Computed values

## one adsorbed O atom on an Pt(100) substrate
r2SCAN+rVV10 results
d_min(adatom–Pt) at the saddle point of the lowest-energy hopping path: 1.95 Å
saddle-point height over the outermost atom of the clean surface, lowest-energy hopping path: 1.17 Å
Bader charge at the saddle point for the most favorable hop: -0.73 e
adatom local spin magnetic moment, magnitude, by Hirshfeld analysis at the saddle of the minimum-barrier hop: 0.00 Bohr magnetons